First-principles data

Crystal, Space group, Theory, Volume per atom [A^3/atom]
TaVWRu intermetallic, "F-43m, No. 216", r2SCAN meta-GGA, 15
Zn2PbSrO2S2, "P3m1, No. 156", r2SCAN meta-GGA, 19
potassium thallium uranium bromide (K2TlUBr6), "C2/m, No. 12", r²SCAN+U, 40
Nb3Co8Al, R3m, r2SCAN meta-GGA, 13
strontium cobalt germanide (SrCoGe3), "I4mm, No. 107", r2SCAN meta-GGA, 19
MoKSbO6, "Ima2, No. 46", r2SCAN meta-GGA, 16
LaZr2Co9 intermetallic, "R-3m, No. 166", r2SCAN meta-GGA, 14
LaY2C6, C2/m, r2SCAN meta-GGA, 15
Hf2NbRh intermetallic, "P4/mmm, No. 123", r2SCAN meta-GGA, 18
VRh3Ga2, P4/mmm, r2SCAN meta-GGA, 14
Rh2CuSb, Fm-3m, r2SCAN meta-GGA, 15
strontium silver silicide (SrAgSi), "I-4m2, No. 119", r2SCAN meta-GGA, 25
VFe2Zn, P4/mmm, r2SCAN meta-GGA, 12
BaRhAl9 intermetallic, "P63/mmc, No. 194", r2SCAN meta-GGA, 19
Ga3I2Br, "Cmcm, No. 63", r²SCAN+rVV10, 31
SrNi2Zn2 intermetallic, "Fddd, No. 70", r2SCAN meta-GGA, 18